DFT results

sidorenkite (CMnNa$_{3}$O$_{7}$P), +1.6% [010] uniaxial strain, lateral dimensions fixed; PBEsol; average nearest-neighbor distance 1.699 angstrom; distance from manganese to the closest atom in its first coordination shell 2.069 angstrom; maximum first-shell Mn–neighbour separation r$_{max}$ 2.352 angstrom
CdP4 [P21/c], +2.25% uniaxial strain along [001], other dimensions held; PBEsol; average nearest-neighbor distance 2.280 angstrom; distance from phosphorus to the closest atom in its first coordination shell 2.192 angstrom; maximum first-shell P–neighbour separation r$_{max}$ 2.287 angstrom
Bi$_{2}$SnTe$_{4}$ [I-4m2], +1% [001] uniaxial strain, lateral dimensions fixed; PBE; average nearest-neighbor distance 3.157 angstrom; distance from bismuth to the closest atom in its first coordination shell 3.152 angstrom; maximum first-shell Bi–neighbour separation r$_{max}$ 3.163 angstrom
In4Te2SeS [P3m1, No. 156], +1% uniaxial strain along [11-20], other dimensions held; PBE+D3(BJ); average nearest-neighbor distance 2.718 angstrom; distance from tellurium to the closest atom in its first coordination shell 2.813 angstrom; maximum first-shell Te–neighbour separation r$_{max}$ 2.819 angstrom